HSE06 gives rock salt zinc oxide in Fm-3m (-0.75% isotropic strain within the (110) plane) a computed smallest direct gap of 3.741 eV. In experiments on unstrained ZnO (wurtzite, P63mc), the band gap is 3.2 eV.
HSE06 predicts that cubic K₂SnH₆ in Fm-3m has a computed smallest direct gap of 2.659 eV.